Simulation summary

Formula; System; Theory; Remark; Oxygen-17 quadrupolar coupling C_Q [MHz]; ηQ
amorphous InGaZnO4 of low density (4.75 g/cm³); "O atom (neighbours Ga at 1.83 Å (which has 4 O), Ga at 1.85 Å (4 O), In at 2.18 Å (5 O), In at 2.40 Å (6 O); 2.96 Å from the defect) at interstitial H (charge -1; as H on metal; nearest metals Ga at 1.6 Å, In at 2.9 Å, Zn at 2.9 Å, In at 3.1 Å and Zn at 3.1 Å)"; r²SCAN; "such values missed their lab check; a learned potential made the glass; the structure isn't a minimum in HSE06; usually not the lowest form at this charge; includes a lasting rearrangement of the glass; the sign means little, as η is near 1"; 2.52; 0.91